Simulation summary

Formula  System  Theory  Remark  Result
a-In-Ga-O (cation ratio In:Ga = 2:1)  O atom (bonded to 3 In and 1 Ga; 3.28 Å from the defect) at interstitial H (charge -1; as a hydroxyl; nearest metals In at 2.1 Å, In at 2.4 Å, In at 2.4 Å, In at 2.7 Å and In at 2.8 Å)  DFT-r2SCAN  not checked against measurements; a learned potential made the glass; the structure isn't a minimum in HSE06; it may ionize in a larger cell; metals trap two of the electrons, and in HSE06 such forms are almost never as stable as charge +1; without the cell's charged background, about 0.2 eV higher per unit of positive charge; with the core hole its sign may differ  initial-state ΔBE(O 1s) vs. the O mean in the defect-free film -0.39 eV; O 1s binding energy shift in the initial-state approximation, relative to the same atom without the defect -0.10 eV
amorphous HfO2 on amorphous InGaZnO4  model's only O atom bonded to two Hf in the amorphous HfO2 in a stack  PBEsol on HSE06 geometries  atoms' shifts narrowly missed their lab check; one small model of the interface  initial-state O 1s core-level shift relative to the mean line inside amorphous HfO2 -0.14 eV